At the CCSD(T)//ωB97X-D3(BJ) level, the gas-phase ion-pair formation e⁻ + GaMe(iPr) → GaMe⁺ + iPr⁻ + e⁻ (remark: not checked against measurements) shows a thermochemical threshold energy at 0 K of 9.15 eV. According to PBE0-D3(BJ)//ωB97X-D3(BJ), the electron-impact fragmentation of TeF₆ gas into the cation TeF₅⁺ and the atomic anion F⁻ (remark: not checked against measurements) has a thermochemical threshold energy at 0 K of 11.58 eV. At the r²SCAN-D4//ωB97X-D3(BJ) level, the electron-impact fragmentation of CF₃CO gas into the cation CF₂CO⁺ and the atomic anion F⁻ (parent molecule: trifluoroacetyl radical) (remark: not checked against measurements) shows a thermochemical threshold energy at 0 K of 9.80 eV. At the ωB97M-V//ωB97X-D3(BJ) level, the reaction In(O₂CH)₂(g) + e⁻ → In(O₂CH)⁻(g) + O₂CH(g) (remark: not checked against measurements) shows a thermochemical threshold energy at 0 K of 1.94 eV.